compound; symmetry; case; method; remark; result
α-quartz SiO2; P3221; Sn on Si's site; r²SCAN with HSE06 band edges + a polaron self-interaction correction; the host's gap may be too narrow; "transition level ε(0/+1) measured from the VBM 0.91 eV; transition level ε(0/+1) measured down from the CBM 6.88 eV"
e + AsFBr → Br + AsF+ + 2e (dissociative ionization, gas phase); -; -; ωB97M-V//ωB97X-D3(BJ); not checked against measurements; thermochemical threshold Eth(0 K) 11.90 eV